| Crystal | Symmetry | Case | Theory | Result | experimental value |
|---|---|---|---|---|---|
| TiRhIr2Al8 | P4/mmm, tetragonal | - | DFT-r2SCAN | crystal density 5.891 g/cm³; mean nearest-neighbour (NN) spacing 2.564 Å; cell parameter a 6.200 Å; c-axis lattice parameter 5.507 Å; mean distance between the iridium site and the 10 closest atoms 2.592 Å | - |
| SrHfF6 | R-3m | - | DFT-r2SCAN | crystal density 5.607 g/cm³; mean nearest-neighbour (NN) spacing 2.076 Å; cell parameter a 7.273 Å; c-axis lattice parameter 7.371 Å; mean distance between the hafnium site and the 6 closest atoms 1.997 Å | - |
| SrYAlGa3 | R3m | - | DFT-r2SCAN | crystal density 5.461 g/cm³; mean nearest-neighbour (NN) spacing 2.932 Å; cell parameter a 5.677 Å; c-axis lattice parameter 13.49 Å; average bond length from Al to its 6 closest atoms 2.782 Å; average bond length from Ga to its 6 closest atoms 2.820 Å | - |
| MgIrZn2 | P4/mmm, tetragonal | - | DFT-r2SCAN | crystal density 10.01 g/cm³; mean nearest-neighbour (NN) spacing 2.725 Å; cell parameter a 3.853 Å; c-axis lattice parameter 3.880 Å; mean distance between the iridium site and the 12 closest atoms 2.731 Å | - |
| SiGe | Iba2 | - | DFT-r2SCAN | crystal density 4.268 g/cm³; mean nearest-neighbour (NN) spacing 2.368 Å; cell parameter a 6.789 Å; length of lattice vector b 6.796 Å; c-axis lattice parameter 6.793 Å; mean distance between the germanium site and the 4 closest atoms 2.441 Å | - |
| Cs4H4TeS3 | Cm, monoclinic | - | DFT-PBEsol | crystal density 3.821 g/cm³; mean nearest-neighbour (NN) spacing 2.048 Å; cell parameter a 14.58 Å; length of lattice vector b 5.448 Å; c-axis lattice parameter 10.32 Å; β (conventional cell) 126.4 degrees | - |
| vacancy-ordered double perovskite Rb2TiCl6 | Fm-3m | - | DFT-PBEsol | crystal density 2.950 g/cm³; mean nearest-neighbour (NN) spacing 2.597 Å; cell parameter a 9.904 Å; mean distance between the titanium site and the 6 closest atoms 2.337 Å | density 2.92 g/cm³ (298 K), a = 9.94 Å (K2PtCl6 type (J1_1)) |
| orthorhombic-II ZrO2 | - | - | DFT-r2SCAN | crystal density 6.744 g/cm³; mean nearest-neighbour (NN) spacing 2.151 Å; cell parameter a 5.577 Å; length of lattice vector b 3.350 Å; c-axis lattice parameter 6.497 Å; average bond length from Zr to its 9 closest atoms 2.279 Å | ZrO2 (monoclinic, P21/c): density 5.89 g/cm³ (298 K) |
| WNbC2 | Pmm2, orthorhombic | - | DFT-r2SCAN | crystal density 11.38 g/cm³; mean nearest-neighbour (NN) spacing 2.209 Å; cell parameter a 2.852 Å; length of lattice vector b 2.977 Å; c-axis lattice parameter 5.170 Å; mean distance between the niobium site and the 6 closest atoms 2.264 Å | - |
| AlAu | P-6m2, hexagonal | 1/1 superlattice | DFT-r2SCAN | crystal density 10.83 g/cm³; mean nearest-neighbour (NN) spacing 2.671 Å; cell parameter a 3.211 Å; c-axis lattice parameter 3.847 Å; average bond length from Al to its 12 closest atoms 2.941 Å; average bond length from Au to its 12 closest atoms 2.941 Å | AlAu (monoclinic B31, P21/m): density 10.7 g/cm³ |
| TiZrTa2Si2 | I4mm | - | DFT-r2SCAN | crystal density 8.876 g/cm³; mean nearest-neighbour (NN) spacing 2.700 Å; cell parameter a 3.801 Å; c-axis lattice parameter 14.43 Å; mean distance between the titanium site and the 5 closest atoms 2.744 Å | - |
| La3YPd4O10 | Pm | - | DFT-r2SCAN | crystal density 7.368 g/cm³; mean nearest-neighbour (NN) spacing 2.119 Å; cell parameter a 6.619 Å; length of lattice vector b 5.591 Å; c-axis lattice parameter 6.646 Å; β (conventional cell) 90.29 degrees | - |
| ZrRu2Sb | P4/mmm, tetragonal | - | DFT-r2SCAN | crystal density 10.24 g/cm³; mean nearest-neighbour (NN) spacing 2.807 Å; cell parameter a 4.375 Å; c-axis lattice parameter 3.517 Å; mean distance between the zirconium site and the 14 closest atoms 2.990 Å | - |
| SbN2SeS | C2/m | - | r2SCAN+D3(BJ) | crystal density 3.596 g/cm³; mean nearest-neighbour (NN) spacing 2.038 Å; cell parameter a 19.90 Å; length of lattice vector b 3.758 Å; c-axis lattice parameter 6.559 Å; β (conventional cell) 100.9 degrees | - |
| La3LuN2Se2F2 | Cm | - | DFT-r2SCAN | crystal density 6.356 g/cm³; mean nearest-neighbour (NN) spacing 2.475 Å; cell parameter a 13.73 Å; length of lattice vector b 3.978 Å; c-axis lattice parameter 9.839 Å; β (conventional cell) 127.5 degrees | - |
| CsCl-type RuAl | - | +1% (110) biaxial strain | DFT-r2SCAN | crystal density 7.918 g/cm³; mean nearest-neighbour (NN) spacing 2.579 Å; distance from aluminum to the closest atom in its first coordination shell 2.579 Å; maximum first-shell bond length around aluminum 2.608 Å; strain perpendicular to the (110) plane -0.695 % | unstrained RuAl (CsCl type (B2), Pm-3m): density 7.87 g/cm³ (theoretical density) |